## non-crystalline InGaZnO$_4$ with 6.9 surface OH per nm², reaction O-H* + O-SiMe2(NMe2)* → (O)2SiMe2* + HNMe2 (later ligand exchange; following O-H* + SiMe2(NMe2)2 → O-SiMe2(NMe2)* + HNMe2; the grafted Si is bonded to one O of the surface), periodic surface cell, 1.16 nm²
ωB97M-V//r2SCAN+rVV10 results
remark: not checked against measurements; may be largely strain; one patch of a glass that a learned potential made; other bonds change too
net reaction energy to the desorbed, separated products: 1.17 eV
reaction energy with products still adsorbed: 0.79 eV
E$_{des}$ of the gaseous product: 0.38 eV

## zinc-blende InP (F-43m), Be on In's site next to interstitial H, charge 0, C3v symmetry, local vibrational mode: the 6th highest of 7 found about its light atoms, 2-fold degenerate, in a phonon gap
r2SCAN results
remark: further local modes may be missing
largest single-atom fractional contribution to the mode kinetic energy among the 3 P neighbors 2.17 Å away from the Be of the defect: 0.21
squared amplitude of the normalized mass-weighted eigenvector on a P atom 2.17 Å from the defect Be, 2nd largest of 3 such values: 0.20
3rd largest fractional contribution to the mode kinetic energy among the 3 P neighbors 2.17 Å away from the Be of the defect: 0.20
mode kinetic energy fraction on the defect Be: 0.12

## CH$_3$C(CH$_2$)CH$_3$ adsorbed on the Si-terminated (112) surface of tetragonal WSi$_2$
r2SCAN+rVV10//rev-vdW-DF2 results
remark: the same calculation in rev-vdW-DF2 missed its lab check on binding energies
Gibbs free energy change on adsorption (harmonic) at 200 °C and 10 Pa: -0.05 eV
Gibbs free energy change on adsorption (harmonic) at 300 °C and 10 Pa: 0.22 eV
Gibbs free energy change on adsorption (harmonic) at 400 °C and 10 Pa: 0.50 eV

## surface reaction HI(ads) → H(ads) + I(ads) on hexagonal MoSi$_2$(10$\bar{1}$1) with Si termination
rev-vdW-DF2 results
remark: this method missed its lab check
transition-state energy relative to the adsorbed reactant: 0.03 eV
transition-state energy relative to the gas-phase reactant: -0.28 eV

## rutile TiO2 with 2 Al for Ti and 1 O vacancy in 16 formula units, lowest arrangement found, (101) film at 0% biaxial strain, space group Cm, the ideal rutile cell's axes
PBEsol results
remark: not checked against measurements; functionals give different space groups; for one orientation of the dopants; undoped rutile TiO2 comes out much too soft; includes local shifts around the defects
average Ti polar off-centering along a: 0.036 angstrom
average Ti polar off-centering along b: 0.036 angstrom
mean Ti polar displacement ⟨u$_c$⟩: 0.035 angstrom

## near-interface O vacancy with 2 N substituted for 2 O beside it, for amorphous HfO$_2$ on amorphous InGaZn$_4$O$_7$, in the amorphous HfO$_2$, 0.2 Å away from interface 1
HISS results
remark: one site in one model; a metastable level in HSE06; the glass itself may hold the carrier; the defect moves or rebonds away from this site; the same calculation in HSE06 missed its lab check
Fermi level above the amorphous InGaZn$_4$O$_7$ VBM at which charge states +4 and +3 have equal formation energy: 3.04 eV
Fermi level above the amorphous InGaZn$_4$O$_7$ VBM at which charge states +3 and +2 have equal formation energy: 3.26 eV
Fermi level above the amorphous InGaZn$_4$O$_7$ VBM at which charge states +2 and +1 have equal formation energy: 2.56 eV

## SiO2, recoiling O atom, α-quartz structure, bonded to 2 Si, 180-atom cell at 0 K, kicked along [-0.37 -0.63 1 -0.83], 23° from pointing at a bonded neighbour, on a line that passes 0.6 Å from the Si atom 1.5 Å ahead, one trajectory after a recoil of 35.7 eV
RPBE on r2SCAN geometries results
remark: not checked against measurements
excess energy of the relaxed damaged cell over the undamaged cell: 5.16 eV

## Pca2₁ ZrO$_2$ with an uncompensated oxygen-vacancy concentration of 3.12% of the O sublattice, (111)-oriented film, +2% biaxial strain, Zr$_{32}$O$_{62}$ supercell
LDA results
remark: not checked against measurements
cell length a: 5.254 angstrom
b: 5.057 angstrom
c: 5.044 angstrom

## gaseous CH2NH2, name: aminomethyl radical
binary-encounter-Bethe (BEB) theory on Hartree-Fock orbitals with an ωB97M-V threshold results
total electron-impact ionization cross section at the peak: 5.50 Å²

## the third intermediate in the aqueous cleavage of the Si-N bond of Si(OSiH3)3-NHSiH3 (a cluster model of silicon oxynitride) by F⁻, 3 further explicit waters, etchant at 1 mol/L, associative path; at this point: adduct
ωB97M-V/SMD//B3LYP-D4 results
Wiberg index of the scissile Si–N bond to the leaving group: 0.39
partial charge on the central Si from IAO population analysis: 1.82 e
leaving-nitrogen IAO charge: -0.92 e
Si–F Wiberg index for the newly created bond: 0.48

## the gas-phase dissociative electron attachment e⁻ + BHMeCl → BHMe⁻ + Cl
B2GP-PLYP-D3(BJ)//ωB97X-D3(BJ) results
remark: not checked against measurements
0 K thermochemical limit for the reaction: 5.39 eV

## gas-phase dissociation IrCp(NH3) → IrCp + NH3
PBE0-D3(BJ)//ωB97X-D3(BJ) results
remark: not checked against measurements
D_0: 1.60 eV

## α-As2Te3 (C2/m), F on Te's site, on the 4i site with 3 As neighbours at a mean 2.82 Å
DD-RSH-CAM results
shortest F–As bond length, q = +1: 1.77 angstrom
off-centre displacement of the F atom at charge +1: 1.15 angstrom
shortest F–As bond length, q = -1: 1.79 angstrom
off-centre displacement of the F atom at charge -1: 1.26 angstrom

## CF3 adsorbed on Si0.5Ge0.5(100)-(2×1), with one H on each dimer atom, coverage 0.82 per nm², intact
rev-vdW-DF2//r2SCAN+rVV10 results
remark: not checked against measurements; one random arrangement of the alloy; at best metastable, as a reacted form is lower in r2SCAN+rVV10; a bond of the surface opens
E$_{slab}$+ads − E$_{slab}$ − E$_{ads}$,free: -1.09 eV

## ZrO$_2$ (polar orthorhombic Pca2₁) doped with Gd on 18.8% of the cation sublattice and charge-balanced by vacancies on 4.69% of O sites, stress-free, one Zr$_{26}$Gd$_6$O$_{61}$ SQS, monodomain, 1 = long axis, 3 = polarization direction with fluorite as the nonpolar reference
r2SCAN results
remark: not checked against measurements; the polar phase is strongly distorted; a more distorted form of the stress-free polar phase is lower; linear only in small strains
elastic constant C$_{11}$: 294 GPa
elastic constant C$_{22}$: 362 GPa
elastic constant C$_{33}$: 358 GPa
elastic constant C$_{23}$: 127 GPa
elastic constant C$_{13}$: 93 GPa
elastic constant C$_{12}$: 122 GPa

## hydroxylated m-HfO$_2$($\bar{1}$11) with 2.3 terminal and 2.3 bridging OH groups per nm², band of the O-C stretch of C bonded to Mo and O (the higher in wavenumber of 2 such; one mode per cell) at the reacting site after the step Mo(CO)6 → Mo(CO)5* + CO, supercell cross-section 1.3 nm²
r2SCAN+rVV10 results
remark: such values missed their lab check in r2SCAN+rVV10; the product may have lower forms
vibrational frequency in the harmonic approximation: 1928 cm^-1
harmonic frequency ω of the deuterated analog (D for H): 1927 cm^-1